Q: What does r²SCAN give for Y3Bi5Se12 (space group Pm, monoclinic)?
A: The calculated direct band gap is 1.60 eV.

Task: estimate the r²SCAN result for LiNi2In (space group Fm-3m).
Answer: bulk modulus B0 112 GPa

Task: estimate the r²SCAN result for LuZrHgGa2 (space group P4/mbm, tetragonal) (treated as non-magnetic).
Answer: shear modulus 46 GPa and Young's modulus 119 GPa

Task: estimate the an optimally tuned hybrid (PBE-based) result for Ta3SBr7 (space group Cm, monoclinic).
Answer: tuned percentage of short-range HF exchange 15.1 % and spatial spread of the Wannier orbital on which the hybrid functional is tuned 6.52 Å²

Q: What does r²SCAN give for MgPtGe (space group Pnma) (no spin)?
A: The average volume per atom is 17.0 Å3/atom.

Q: What does GGA-PBE give for Hf3Co7Be2 (space group R-3m, rhombohedral)?
A: The average volume per atom is 12.4 Å3/atom.

In the lab, Mn2O3 (cubic, Ia-3) shows a formation enthalpy of -959 kJ/mol.
Q: What does r2SCAN+U give for manganese(III) oxide (Mn2O3) (space group Cc, monoclinic)?
A: The ΔEf is -1.96 eV per atom.

Q: What does r²SCAN give for Ba2BeO3 (space group Cmc21)?
A: The total magnetic moment per atom is 0.00 μB per atom.